{"formula": "Cu3Ni2", "sg": "Immm", "case": "+2% biaxial strain in the (100) plane", "xc": "r2SCAN meta-GGA", "remark": "doubtful", "cell volume per atom [Å³/atom]": 11.3}
{"formula": "HfCs2Br5I", "sg": "I4mm", "case": "-2% biaxial strain in the (110) plane", "xc": "LAK", "calculated smallest direct gap [eV]": 3.231}
{"formula": "TaSc6O12", "sg": "R-3", "xc": "MACE-MPA-0 (machine-learned potential)", "bulk modulus B [GPa]": 160}
{"formula": "FeCuGa2", "sg": "P4/mmm", "xc": "SevenNet-0 (machine-learned potential)", "elastic stiffness coefficient c44 [GPa]": 55.80, "polycrystalline Poisson's ratio ν (Hill average)": 0.381, "longitudinal sound velocity v_l (polycrystalline) [km/s]": 4.307, "v_t (polycrystal) [km/s]": 1.892, "Θ_D (elastic) [K]": 270.6}
{"formula": "PtZrVS6", "sg": "P3m1", "case": "on the lattice of HfZrPtS6", "xc": "r2SCAN+D3(BJ)", "magnetic moment [μB per atom]": 0.11}
{"formula": "Bi3PtNi", "sg": "P2_1/m", "case": "at 6 GPa", "xc": "r2SCAN+rVV10", "near-Fermi-level density of states (DOS, window half-width ≈ 0.2 eV) [states/eV per atom]": 0.424}
{"formula": "SnCu2Pd2", "sg": "C2/m", "case": "+2% biaxial strain in the (001) plane", "xc": "PET-OMat-S (machine-learned potential)", "cell volume per atom [Å³/atom]": 15.3}
{"formula": "WTe2F", "sg": "R-3m", "xc": "HSE06 hybrid DFT", "calculated energy band gap [eV]": 0.00}
{"formula": "CrCo2Se4", "sg": "C2/m", "xc": "optB88-vdW", "near-Fermi-level density of states (DOS, window half-width ≈ 0.2 eV) [states/eV per atom]": 0.505, "spin polarization near the Fermi level [%]": 16.08, "maximum site-projected spin moment [μB]": 3.003}
{"formula": "UPdAl", "sg": "P-62m", "xc": "optB88-vdW+SOC", "near-Fermi-level density of states (DOS, window half-width ≈ 0.2 eV) [states/eV per atom]": 1.718, "maximum site-projected spin moment [μB]": 1.721, "max. abs. orbital moment on a single atom [μB]": 1.905}
{"formula": "PbPd2", "sg": "P6_3/mmc", "xc": "r2SCAN meta-GGA", "cell volume per atom [Å³/atom]": 18.0}
{"formula": "LaNiO2", "sg": "P4/mmm", "xc": "r2SCAN meta-GGA", "remark": "doubtful", "formation energy per atom [eV atom⁻¹]": -2.49}
{"formula": "MgCePO", "sg": "R-3m", "xc": "BEEF-vdW", "remark": "doubtful: it includes the strain energy of another functional's geometry", "formation energy per atom [eV atom⁻¹]": -2.00}
{"formula": "Nb4Ru3PtSi8", "sg": "I-42m", "case": "on the lattice of Nb4Ni3PtSi8", "xc": "r2SCAN meta-GGA", "near-Fermi-level density of states (DOS, window half-width ≈ 0.4 eV) [states/eV per atom]": 0.651}
{"formula": "MnCrSb2O8", "sg": "Cmmm", "case": "+1.5% shear strain between [010] and [100]", "xc": "r2SCAN meta-GGA", "maximum site-projected spin moment [μB]": 3.708, "total energy per atom referenced to zero strain [meV atom⁻¹]": 0.294, "shear stress [GPa]": 0.564}
{"formula": "Ni5Fe3", "sg": "P4/mmm", "xc": "SevenNet-l3i5 (machine-learned potential)", "cell volume per atom [Å³/atom]": 11.3}
{"formula": "Ca4ZnCu5In2", "sg": "Amm2", "xc": "HISS", "near-Fermi-level density of states (DOS, window half-width ≈ 0.4 eV) [states/eV per atom]": 0.334}
{"formula": "ScLiO2", "sg": "R-3m", "xc": "HSE06 hybrid DFT", "calculated energy band gap [eV]": 5.34}
{"formula": "wurtzite HgS", "sg": "P6_3mc", "xc": "GGA-PBEsol", "formation energy per atom [eV atom⁻¹]": -0.17, "measured": "HgS (P3121): formation enthalpy = -58.16 kJ/mol (298 K, red form)"}
{"formula": "ordered SnS0.2Se0.6Te0.2", "sg": "I4mm", "case": "at 1.5 GPa", "xc": "r2SCAN meta-GGA", "change in cell volume [%]": -3.480}
{"formula": "NaInO2", "sg": "R-3m", "case": "-2.4% uniaxial strain along [1-100]", "xc": "PBEsol+D3(BJ)", "cell volume per atom [Å³/atom]": 11.9}
{"formula": "ordered KAlI0.5Br2.5", "sg": "P1", "case": "on the lattice of K2In2IBr5", "xc": "GW (G₀W₀@HSE06)", "calculated energy band gap [eV]": 3.20}
{"formula": "Sc4O", "sg": "Cmce", "case": "+3.6% shear strain between [001] and [010]", "xc": "MACE-MPA-0 (machine-learned potential)", "total energy per atom referenced to zero strain [meV atom⁻¹]": 3.482, "shear stress [GPa]": 1.593}
{"formula": "Mo6Ta", "sg": "I4/mmm", "xc": "HISS", "near-Fermi-level density of states (DOS, window half-width ≈ 0.2 eV) [states/eV per atom]": 0.257}
{"formula": "SnCu2RhSc4", "sg": "R-3m", "xc": "PET-OMat-S (machine-learned potential)", "bulk modulus B [GPa]": 89}
{"formula": "GaNiMgO4", "sg": "Imma", "case": "+1% biaxial strain in the (100) plane", "xc": "GGA-PBEsol", "cell volume per atom [Å³/atom]": 10.0}
{"formula": "Ni2Te3", "sg": "R-3", "xc": "HSE06 hybrid DFT", "calculated energy band gap [eV]": 0.00}
{"formula": "In4HgAs4Se", "sg": "R3m", "xc": "r2SCAN meta-GGA", "cell volume per atom [Å³/atom]": 28.7}
{"formula": "Cu2HPTe4", "sg": "P1", "xc": "HSE06 hybrid DFT", "remark": "doubtful: it includes the strain energy of another functional's geometry", "formation energy per atom [eV atom⁻¹]": 0.03}
{"formula": "TiPt", "sg": "R-3m", "xc": "HSE06 hybrid DFT", "calculated energy band gap [eV]": 0.00}
{"formula": "C6H4Br2O2S", "sg": "Pc", "case": "-2% biaxial strain in the (001) plane", "xc": "HSE06+D3(BJ)", "calculated energy band gap [eV]": 4.04}
{"formula": "BaAl4O7", "sg": "C2/c", "case": "+1.2% uniaxial strain along [001]", "xc": "HSE06 hybrid DFT", "longest Al–X distance (X = first-shell neighbor) [Å]": 1.815, "average transverse strain [%]": -0.285}